Calculated properties

Crystal & Symmetry & Method & Remark & E$_{mix}$ (ref. InGa$_2$N$_3$ and InAl$_2$N$_3$, both Cm) [meV/atom] \\
\hline
In$_2$AlGa$_3$N$_6$ & #8 & DFT (PBEsol) & doubtful: it includes the strain energy of another functional's geometry & -0.091 \\